Calculated properties

Formula; Space group; Method; Shear modulus [GPa]; Modulus of elasticity in tension [GPa]
N₉YZr₈; I4/mmm, No. 139; r²SCAN; 156; 388
NiPdP4; P-1; r2SCAN+D4; 71; 179
CsScHf3N5; R3m; r²SCAN; 101; 250
CuIn₃Na₄S₁₂Sc₂Zr; P2₁/m, No. 11; r2SCAN+rVV10; 33; 84